r2SCAN+rVV10 predicts that a surface Ru atom (bonded to 6 Al and 4 Ru, and to Br of the adsorbate; 0.1 Å above the adsorbate-free surface's top heavy atom) beside intact adsorbed HBr on bare RuAl(110) (coverage 1.00 per nm²) (remark: at best metastable, as a reacted form is lower) has a shortest Ru-Al bond distance of 2.58 Å, a max. Ru-Al bond distance of 2.64 Å, a minimum bond distance r_min(Ru–Ru) of 3.01 Å, a largest bond length d(Ru–Ru) of 3.04 Å and a bond length between surface Ru and adsorbate Br of 2.63 Å.